GW (G₀W₀@r²SCAN) gives substitutional As on the O site (site 2 of 7) in triclinic Mg₂V₂O₇ (7.14% As doping) (remark: doubtful) a computed widest band gap in the vicinity of the Fermi level of 1.924 eV.
rVV10+SOC predicts that Pt2Au (space group P-3m1) has a formation energy from the elements of 0.03 eV atom⁻¹.